DFT results

HfNbTe4 (P-3m1) by r2SCAN+rVV10 => formation enthalpy -0.72 eV/atom
dicesium pentasulfide (#19) by r2SCAN+rVV10 => number of 5p electrons per cesium atom in filled states 6.0, barycentre of the filled part of the Cs 5p band referenced to the valence band edge E_v -8.02 eV, number of 3p electrons per sulfur atom in filled states 4.4, barycentre of the filled part of the S 3p band referenced to the valence band edge E_v -3.07 eV
Zn5Y6Si (#65) by r²SCAN => closest Y–Zn contact distance 2.97 Å, closest Y–Si contact distance 3.05 Å
ZnLaBa2Se5 (#36) by r2SCAN+rVV10 => volume per atom 29.8 Å3/atom